Simulation summary

Within r2SCAN, Cr2 U1 (Imma, No. 74) (remark: doubtful: the reference from which the result counts may be unsound) is found to have a formation energy per atom of 0.44 eV atom⁻¹. Within SCAN+rVV10, Cd4SSe2Te (I-42m) is found to have a formation energy per atom of -0.63 eV atom⁻¹. Within revTPSS, B4 Ga1 N3 P2 (R3m, No. 160) (remark: doubtful: it includes the strain energy of another functional's geometry) is found to have a formation energy per atom of -0.28 eV atom⁻¹. Be1 Cu2 Ge1 S4 (Aem2, No. 39) was studied in SevenNet-0 (machine-learned potential), where its formation energy per atom equals -0.51 eV atom⁻¹. Within PET-OMat-S+D3(BJ) (machine-learned potential), C20H13Br2P (P-1, No. 2) is found to have a formation energy per atom of 0.01 eV atom⁻¹. C4 Hf5 N1 (R-3m, No. 166) was studied in HSE06, where its formation energy per atom equals -1.25 eV atom⁻¹. Within LDA, Cr2 Fe1 Ga1 N1 (P4/mmm, No. 123) is found to have a formation energy per atom of -0.46 eV atom⁻¹. TaMoSi (P-62m) was studied in PBEsol, where its formation energy per atom equals -0.58 eV atom⁻¹. Al2 B1 In2 P5 (Cm, No. 8) was studied in HSE06, where its formation energy per atom equals -0.35 eV atom⁻¹. Within HSE06, Al1 Ir2 Ti1 (Fm-3m, No. 225) is found to have a formation energy per atom of -1.11 eV atom⁻¹. Within r²SCAN+D3(BJ), Pt2 S6 Se1 Sn2 Te1 (P1, No. 1) is found to have a formation energy per atom of -0.52 eV atom⁻¹. Within HSE06, Mo6 Nb1 Ta2 (C2/m, No. 12) is found to have a formation energy per atom of -0.12 eV atom⁻¹. Within r²SCAN+D3(BJ), C10H8As3O6Nb (C2, No. 5) is found to have a formation energy per atom of -0.24 eV atom⁻¹. Ag2 As2 S1 Se1 (Pc, No. 7) was studied in TM (remark: doubtful: it includes the strain energy of another functional's geometry), where its formation energy per atom equals 0.05 eV atom⁻¹. ScRuSn5 (P4/mmm) was studied in vdW-DF2, where its formation energy per atom equals 0.07 eV atom⁻¹. Ta2FeCu (P4/mmm) was studied in HSE06, where its formation energy per atom equals 0.16 eV atom⁻¹.